First-principles data

We ran r2SCAN on ScAg4Sn (space group P6/mmm) and found that its average net Bader charge per Sc atom is 1.56 e, its average net Bader charge per Ag atom is -0.32 e and its average net Bader charge per Sn atom is -0.27 e.
When N1 Zr2 (space group R3̄m, rhombohedral) is calculated with r2SCAN, the energy width ΔE of the hyperbolic window is 0.00 eV and the average imaginary part of the interband relative permittivity (800–2500 nm) is 31.